Calculated properties

With r2SCAN+SOC, we obtain for Al2Ru3W (P4/mmm, no. 123) ((100) plane strained biaxially by +1%) a density of states within about 0.2 eV of the Fermi level of 0.495 states/eV per atom and a mean in-plane stress, positive in tension of 3.818 GPa. With DFT-HSE06, we obtain for VIrCo (P63/mmc) a density of states within about 0.2 eV of the Fermi level of 0.432 states/eV per atom, a shear modulus (Hill average) of 172.4 GPa, a Young's modulus (Hill average) of 438.5 GPa, an elastic constant C11 of 566.0 GPa, an elastic constant C12 of 227.1 GPa and an elastic constant C13 of 174.1 GPa.